First-principles data

BaZn2N2 (barium zinc nitride) (space group I41/amd, #141) | r²SCANh | computed minimum direct band gap: 1.80 eV | density: 5.38 g/cc | E_hull (compound itself excluded from the hull): 71 meV atom⁻¹
Ga2 K1 N5 (space group Cmc21, #36) | HSE06, on the structure from r²SCAN, of the electrons alone, at long wavelengths | HSE06-calculated refractive-index anisotropy Δn: 0.065 | n_HSE06: 1.908
Sc3InO6 (space group Pcca) | r2SCAN meta-GGA | volume per atom: 12.2 A^3/atom
Ru3OsSi4 (space group R3), (11-20) surface | r2SCAN meta-GGA (remark: may be polar) | specific surface energy: 2.40 J m-2
Hg2CdZnS4 (space group I-42m) | r²SCAN+rVV10 | density: 6.19 g/cc | E_hull (compound itself excluded from the hull): 29 meV atom⁻¹ | cohesive energy per atom: 2.63 eV/atom
H2 Mo2 N1 (space group Fdd2, #43), (101) facet | r2SCAN meta-GGA (remark: perhaps lowered by a distortion) | specific surface energy: 0.26 J m-2
scandium(III) sulfide (space group Fddd, #70) | r²SCAN+rVV10 | density: 2.94 g/cc | E_hull (compound itself excluded from the hull): -112 meV atom⁻¹ | cohesive energy per atom: 5.75 eV/atom; vs observed: density 2.91 g/cm³ (orthorhombic, 298 K), cohesive energy 5.71 eV per atom (heats of formation)
As1 Ga2 Li1 Te2 (space group Cmc21, #36) | r²SCAN+rVV10 | incompressibility: 41 GPa
PbMoO4 (space group P21/c) | r2SCAN meta-GGA | density: 7.29 g/cc | E_hull (compound itself excluded from the hull): 56 meV atom⁻¹ | cohesive energy per atom: 5.22 eV/atom; vs observed: PbMoO4 (tetragonal 4/m, I41/a): density 6.95 g/cm³ (single crystal)
ZnPdO3 (space group C2/m) | r²SCAN+rVV10 | incompressibility: 151 GPa
double perovskite tricalcium tungstate | r²SCAN+U | incompressibility: 132 GPa
Be6 O12 Si5 (space group I-43m, #217) | DFT (PBEsol) | volume per atom: 9.9 A^3/atom
ScAsS (space group P3m1), spin-orbit: if heavy | anisotropic Eliashberg theory in r²SCAN | anisotropic Eliashberg Tc with the r2SCAN functional (incl. SOC correction, if any): 1.6 K
tantalum oxynitride (space group Pca21, #29), (100) facet | r2SCAN meta-GGA | specific surface energy: 1.65 J m-2
platinum disulfide (space group Fd-3m, #227) | HSE06 hybrid DFT | magnetic moment per atom: 0.00 Bohr magnetons per atom
ZnBe3Se4 (zinc beryllium selenide) (space group P-43m, #215) | HSE06 hybrid DFT | computed electronic band gap: 3.56 eV